Calculated properties

Formula; Theory; Remark; Result
AlF₃(01-12) [R-3c] covered by CdTe(110) [F-43m]; r2SCAN+rVV10 with HSE06 band edges; -; "valence band lineup (CdTe measured from AlF₃) 6.89 eV; conduction band lineup (CdTe measured from AlF₃) -2.56 eV"
Nb₅Si₃(110) [I4/mcm] deposited on Zn₃Mo₂O₉(001) [P2₁/m]; r2SCAN+rVV10; -; shortest distance across the interface 1.93 Å
Ba₅Nb₄O₁₅(0001) [P-3m1] deposited on MoSe₂(0001) [P6₃/mmc]; r2SCAN+rVV10; -; "work of separation (WoS) 0.386 J/m²; shortest distance across the interface 3.43 Å; interface dipole potential -0.498 eV"
β-Al₀.₂₅In₀.₅Ga₁.₂₅O₃/β-(InₓGa₁₋ₓ)₂O₃ (x = 0.25) interface, pseudomorphic on β-Al₀.₂₅In₀.₅Ga₁.₂₅O₃(001); a dielectric-dependent hybrid+SOC; -; "conduction band lineup (β-In₀.₅Ga₁.₅O₃ measured from β-Al₀.₂₅In₀.₅Ga₁.₂₅O₃) -0.140 eV; theoretical band gap Eg of β-Al₀.₂₅In₀.₅Ga₁.₂₅O₃ 4.53 eV; theoretical band gap Eg of β-In₀.₅Ga₁.₅O₃ 4.46 eV"
Sr₃P₄(100) [Fdd2] covered by LaYO₃(001) [Pnma], fit 2; r2SCAN+rVV10 with HSE06 band edges; -; "valence band lineup (LaYO₃ measured from Sr₃P₄) -3.15 eV; conduction band lineup (LaYO₃ measured from Sr₃P₄) 1.71 eV"
R-3m KPrO2(10-14) on Pnma CaTiO3(010), fit 2; r2SCAN+rVV10 with HSE06 band edges; 4f levels left out; "valence band lineup (KPrO₂ measured from CaTiO₃) -0.373 eV; conduction band lineup (KPrO₂ measured from CaTiO₃) 0.725 eV"
Be/AlP(110); r2SCAN with HSE06 band edges; "this method failed a lab check: a barrier's change between two contacts on one III–V crystal; this method failed a lab check: a barrier's change between two nitrides or other such compounds on Si or Ge"; "n-type SBH 0.553 eV; p-type SBH 1.70 eV"
CdTe(111)A [F-43m] covered by PbI₂(0001) [P6₃mc] [4H polytype], fit 2; r2SCAN+rVV10 with HSE06 band edges; -; "valence band lineup (PbI₂ measured from CdTe) -1.81 eV; conduction band lineup (PbI₂ measured from CdTe) -0.905 eV"